First-principles data

Within r2SCAN, a Ga atom (bonded to 4 O; 2.81 Å from the defect) at an O vacancy holding one H (charge -1; as H on metal; the missing O was bonded to 2 Ga and 1 Zn; nearest metals In at 2.0 Å, In at 2.1 Å, In at 2.4 Å, Ga at 2.8 Å and Ga at 3.5 Å) in InGaZnO4 in the amorphous phase (remark: such values missed their lab check; a learned potential made the glass; it may ionize in a larger cell; metals trap two of the electrons, and in HSE06 such forms are almost never as stable as charge +1) is found to have a ⁷¹Ga quadrupole coupling constant (C_Q) of 23.8 MHz and an asymmetry parameter of the nuclear quadrupole interaction of 0.47.
Within LAK on r²SCAN geometries, a Ga atom (bonded to 5 O; 3.34 Å from the defect) at interstitial H (charge -1; as a hydroxyl; nearest metals Ga at 2.4 Å, Ga at 2.4 Å, Ga at 2.8 Å, Ga at 3.0 Å and Ga at 3.3 Å) in Ga2O3 in the amorphous phase (remark: such values missed their lab check; a learned potential made the glass; metals trap two of the electrons, and in HSE06 such forms are almost never as stable as charge +1; includes a lasting rearrangement of the glass) is found to have a ⁷¹Ga quadrupole coupling constant (C_Q) of -24.7 MHz.